Simulation summary

formula, space group, case, theory, remark, result
alpha-tin(II) oxide, "P4/nmm, no. 129", "V_O defect, charge +2, atom: Sn with 3 O at 2.12 to 2.18 Å, 2.4 Å from the defect", r²SCAN ΔSCF, "such values missed their lab check, which had only other elements", "Sn 3d BE shift vs. pristine crystal 0.35 eV; Sn 3d BE shift due to initial-state effects, relative to the perfect lattice 0.51 eV; final-state relaxation contribution to the Sn 3d BE shift from the perfect-lattice value -0.16 eV"
the reaction CH3NC* → CH3N* + C* on Al-terminated γ-TiAl(110), -, -, RPBE//rev-vdW-DF2, not checked against measurements, "energy change of the surface reaction, each species adsorbed on its own -0.50 eV"
"free-standing HfO2 slab (parent phase: antipolar orthorhombic Pbca, orientation: (211), cation layers: 4)", -, "indices defined for lattice constants 10.0, 5.2, 5.0 Å, nothing adsorbed", PBEsol on r²SCAN+rVV10 geometries, not checked against measurements, γ_surf (mean of both faces) 1.30 J/m^2; relative energy ΔE referenced to monoclinic P21/c bulk 495.4 meV per cation; energy of the parent bulk crystal relative to the bulk monoclinic (P21/c) phase 42.3 meV per cation; vacuum-level difference ΔE_vac between the two sides (absolute value) 0.00 eV
fluorine incorporated in place of oxygen in an amorphous In-Ga-O network (In-to-Ga ratio of 1 to 1), -, "O site, first shell in the undefected cell: 2 Ga at 1.82, 2.01 Å + 2 In at 2.16, 2.20 Å", r²SCAN, a learned potential made the glass; not checked against measurements; one site in one model; in a larger cell the conduction band may take its electrons, (+/−) CTL below the CBM -1.11 eV
gas-phase dissociative electron attachment e⁻ + AsH(NMe2) → As(NMe2)⁻ + H, -, -, r²SCAN-D4//ωB97X-D3(BJ), not checked against measurements, 0 K thermochemical limit for the reaction 2.10 eV
antipolar orthorhombic HfO2 (space group Pbca) in which niobium substitutes for 12.5% of the cations and nitrogen for 6.25% of the anions, -, "cell and ions relaxed to zero stress, single Hf28Nb4O60N4 SQS cell", r²SCAN+rVV10, not checked against measurements, relative energy with respect to the ferroelectric Pca2_1 phase -7.2 meV per formula unit
"InCp adsorbed on hydroxylated wurtzite ZnO(0001), with 5.6 bridging OH per nm²", -, "intact molecule, surface coverage 0.92 nm^-2", r²SCAN+rVV10, "not checked against measurements; partly dissociated, with a bond stretched by over 18%; the slab has an unscreened polarization field; a bond of the surface opens", "energy of adsorption, negative when adsorption is favorable -1.40 eV"
m-HfO2(001) on a-SiO2, -, O atom (bonded to 2 Hf at 1.91 to 1.99 Å with an angle of 158°; 2.6 Å from the defect's centre; 0.6 Å into the monoclinic HfO2 from the interface) at an O vacancy with added 2 H (charge -2; 1.2 Å into the monoclinic HfO2 from the interface) in a stack, HSE06 ΔSCF, atoms' shifts narrowly missed their lab check; one small model of the interface, shift in the oxygen 1s binding energy from its average in the interior of the monoclinic HfO2 in the structure without the defect -1.71 eV
transition state in the aqueous cleavage of the Si-C bond of Si(OSiH3)3-CH3 (a cluster model of a low-k organosilicate) by H3PO4, -, "3 further explicit waters, etchant at 1 mol/L, direct path with no adduct; at this point: Si-O forms, Si-C breaks and 2 H transfers", ωB97M-V/SMD//B3LYP-D4, -, Wiberg bond order between the central Si and the leaving C 0.47; central Si atomic charge (IAO) 1.81 e; intrinsic atomic orbital (IAO) charge of the departing carbon -0.87 e; bond order (Wiberg) of the nascent Si–O bond 0.47
ruthenium monosilicide, "Pm-3m, no. 221", carbon hopping between interstitial positions, r²SCAN+rVV10 + harmonic transition-state theory on rescaled r²SCAN geometries and vibrations, "not checked against measurements; most of the impurity would be trapped at vacancies, so a measured diffusivity would be lower", log₁₀[D(100 °C)/(m² s⁻¹)] -27.9; log₁₀[D(400 °C)/(m² s⁻¹)] -18.2; log₁₀[D(800 °C)/(m² s⁻¹)] -13.7; activation energy for diffusion from the Arrhenius slope at 400 °C 1.61 eV; log₁₀ of the diffusivity prefactor in m²/s at 400 °C -6.1
sinoite (disilicon dinitride oxide), -, "V_N-B_Si complex, charge -1, spin 1/2, about C1 symmetry, nucleus: Si with 1 O at 1.68 Å, 2 N at 1.81 to 1.83 Å and 1 Si at 2.48 Å, 2.92 Å from the atom with the most spin", HSE06, this charge is never the stable one; the isotropic part lacks core polarization, ²⁹Si principal hyperfine coupling constant (smallest in magnitude) -131 MHz; middle principal silicon-29 HFC value by magnitude -138 MHz; ²⁹Si principal hyperfine coupling constant of largest magnitude -197 MHz
vapor-phase conversion of Ni(CH2CHCH2)2 and AlH3 into NiH(CH2CHCH2) and AlH2(CH2CHCH2) by exchange of ligands, -, -, PW6B95-D3(BJ)//ωB97X-D3(BJ), not checked against measurements, reaction enthalpy ΔH_r (298 K) 111.2 kJ/mol
amorphous InGaZnO_x (In/Ga/Zn molar ratio 3/1/2), -, "O atom (bonded to 2 In, 1 Ga and 1 Zn; to 2 In and 1 Ga without the defect; 2.41 Å from the defect) at an O vacancy holding one H (charge -1; as H on metal; the missing O was bonded to 2 In, 1 Ga and 1 Zn; nearest metals Ga at 1.9 Å, Zn at 1.9 Å, In at 2.1 Å, In at 2.3 Å and In at 3.7 Å)", r²SCAN, "not checked against measurements; a learned potential made the glass; metals trap two of the electrons, and in HSE06 such forms are almost never as stable as charge +1; without the cell's charged background, about 0.2 eV higher per unit of positive charge; with the core hole its sign may differ", initial-state O 1s core-level binding energy shift relative to the O average in the defect-free film -0.21 eV; initial-state ΔBE(O 1s) vs. the same atom without the defect -0.03 eV
Al(C2H5)* + H* → C2H6* + Al* on RuAl(100) (Al termination), -, -, optB88-vdW//rev-vdW-DF2, the same calculation in rev-vdW-DF2 missed its lab check; a lower minimum lies just before the saddle, energy barrier measured from the isolated adsorbed reactants 1.42 eV
zirconium(III) nitride, "Fm-3m, no. 225", Li_i defect, PBEsol on r²SCAN geometries, not checked against measurements, "dissolution energy of Li, referenced to bulk Li 4.04 eV"
Si3H8* on Si-terminated TaSi2(10-12), -, -, optB88-vdW//rev-vdW-DF2, "the same calculation in rev-vdW-DF2 missed its lab check on binding energies; some starts fell apart, so it may be short-lived", harmonic Gibbs free energy of adsorption at 10 Pa and 200 °C 0.36 eV; harmonic Gibbs free energy of adsorption at 10 Pa and 300 °C 0.65 eV; harmonic Gibbs free energy of adsorption at 10 Pa and 400 °C 0.93 eV